With RPBE, we obtain for Mo at the (11$\bar{2}$4)[1$\bar{1}$00] symmetric tilt grain boundary of hcp Ru (one segregated atom for every 0.65 nm² of boundary) (remark: the same calculation in r2SCAN missed its lab check) an energy change on moving the solute from a substitutional site in bulk Ru to the most stable segregation site of -0.13 eV.

With HSE06 ΔSCF on r2SCAN geometries, we obtain for a P atom occupying an O lattice site in beta-Ga$_{2}$O$_{3}$ (charge -1, on the O site with 3 Ga at 1.84 to 1.94 Å, atom: P with 5 Ga at 2.19 to 2.72 Å and 4 O at 2.82 Å, part of the defect) (remark: such values missed their lab check, which had only other elements) a P 2p BE shift referenced to the phosphorus-on-gallium defect with charge +2 of -8.07 eV.

With transition-state theory on optB88-vdW//r2SCAN+rVV10, we obtain for the reaction O-H* + MoF6 → O-MoF5* + HF at a full inhibitor layer of acetic acid (bound by AcOH + OH* → C2H3O2* + H2O; 3.4 per nm²) on amorphous SiO$_{2}$ with 4.1×10¹⁴ OH/cm² (A = 1.45 nm², P = 10 Pa) (remark: not checked against measurements; one patch of a glass that a learned potential made; the slab has a lower form; with estimated vibrations) a log10(r$_{net}$ / s⁻¹) per site at 250 °C, competing reactions neglected of -17.7, a log10(r$_{net}$ / s⁻¹) per site at 400 °C, competing reactions neglected of -14.0 and a log10(r$_{net}$ / s⁻¹) per site at 550 °C, competing reactions neglected of -11.7.

Calculations on a Ga atom (bonded to 4 O; 3.63 Å from the defect) at interstitial H (charge -1; as H on metal; nearest metals Ga at 1.5 Å, Ga at 2.5 Å, Zn at 2.8 Å, Ga at 3.3 Å and Ga at 3.4 Å) in amorphous InGaZnO4 of low density (5.53 g/cm³) with LAK on r2SCAN geometries (remark: such values missed their lab check; a learned potential made the glass; usually not the lowest form at this charge; includes a lasting rearrangement of the glass) yield a C_Q (e²qQ/h) of ⁷¹Ga of 8.1 MHz.

Calculations on tetragonal PdO with RPBE//rev-vdW-DF2 (remark: not checked against measurements; counts from a falsely ferromagnetic state of an element) yield a harmonic-phonon reaction enthalpy for formation from solid Pd and O$_{2}$ gas (298 K, 1 bar) of -0.309 eV/atom.

With r2SCAN ΔSCF on r2SCAN+rVV10 geometries, we obtain for a C atom (in C5H9O2; bonded to H, O and 2 C) of reacted acetylacetone (enol) (turned into C5H9O2 (with H from the slab, on Si)) on H-terminated Si(111) (one H per top-layer Si atom) (adsorbate coverage of 0.87 per nm²) (remark: not checked against measurements; other products may be lower) a ΔE$_{b}$(C 1s) relative to the C site in an isolated Hacac molecule bonded to O and 2 C (non-H neighbors at 1.25, 1.43 and 1.50 Å) of -1.80 eV, an initial-state part of the C 1s shift (relative to C bonded to O and 2 C in gaseous Hacac, 1.25, 1.43 and 1.50 Å from its heavy neighbours) of -0.28 eV and a final-state (screening) part of the C 1s shift (relative to C bonded to O and 2 C in gaseous Hacac, 1.25, 1.43 and 1.50 Å from its heavy neighbours) of -1.52 eV.

Calculations on tetrakis(dimethylamido)hafnium adsorbed on a full inhibitor layer of trimethoxy(propyl)silane (bound by Si(nPr)(OMe)3 → SiC5H13O2* + CH2O* + ½ H2; 2.0 per nm²) on bare Mo(110) (1.54 nm² cell) with transition-state theory on rev-vdW-DF2//r2SCAN+rVV10 (remark: not checked against measurements; with estimated vibrations) yield a log10 of the first-order rate constant for molecular desorption in s⁻¹ at 150 °C of 12.7.

Calculations on N on Al's site in wurtzite AlN in P63mc (charge -2, spin 1, about Cs symmetry, nucleus: N with 1 N at 1.33 Å and 3 Al at 1.92 to 1.93 Å, 1.33 Å from the atom with the most spin) with DD-PBE0 on HSE06 geometries yield an a$_{iso}$(¹⁴N) of -0.50 MHz, an axial part b of the ¹⁴N hyperfine interaction (A∥ = a$_{iso}$ + 2b) of -3.85 MHz, a ¹⁴N nuclear quadrupole coupling constant of 2.12 MHz and a site spin magnetisation (Voronoi-cell integration) of 0.302 electrons.

Calculations on LaAlSi$_{2}$ in P$\bar{3}$m1 (DFT-r2SCAN optimised crystal structure) with LAK + Boltzmann transport with a constant mean free path (remark: not checked against measurements) yield a transverse Lorentz-force magnetoresistance Δρ/ρ (mean over three axes, B × MFP = 100 T nm) of 2.1 %, a transverse Lorentz-force magnetoresistance Δρ/ρ (mean over three axes, B × MFP = 1000 T nm) of 73 %, a longitudinal orbital MR (three-axis average, field × mean free path = 100 T nm) of 1.6 % and a longitudinal orbital MR (three-axis average, field × mean free path = 1000 T nm) of 26 %.

Calculations on Ni on Zr's site at the I2 stacking fault on (0001) in Zr in P63/mmc with RPBE on r2SCAN geometries (remark: not checked against measurements; a lower structure may be missing) yield an E$_{seg}$ at the site nearest the fault plane, negative for binding of -0.033 eV and a ΔE$_{seg}$ (most favorable site near the fault, negative = segregation favored) of -0.131 eV.

Calculations on an adlayer of TiCp on Al-terminated γ-TiAl(110) (1.37 nm² cell) with r2SCAN+rVV10//rev-vdW-DF2 (remark: not checked against measurements; the energy of spin polarization is rev-vdW-DF2's; the slab's lower magnetic state isn't used) yield an average formation energy per adsorbate at a coverage of 0.7 nm⁻², relative to bulk Ti and gas-phase CH$_{4}$ and H$_{2}$ of 4.36 eV, an average formation energy per adsorbate at a coverage of 2.2 nm⁻², relative to bulk Ti and gas-phase CH$_{4}$ and H$_{2}$ of 4.32 eV, an average formation energy per adsorbate at a coverage of 2.9 nm⁻², relative to bulk Ti and gas-phase CH$_{4}$ and H$_{2}$ of 4.29 eV, an average formation energy per adsorbate at a coverage of 3.7 nm⁻², relative to bulk Ti and gas-phase CH$_{4}$ and H$_{2}$ of 4.69 eV and an average formation energy per adsorbate at a coverage of 4.4 nm⁻², relative to bulk Ti and gas-phase CH$_{4}$ and H$_{2}$ of 5.03 eV.

With HSE06-D3(BJ)//r2SCAN+rVV10, we obtain for the etch reaction LaF3(s) + 3 H2(g) → LaH3(g) + 3 HF(g) of bulk LaF3 in P-3c1 (remark: only r2SCAN+rVV10 has a lab check's verdict) an overall reaction energy per atom removed of 11.53 eV.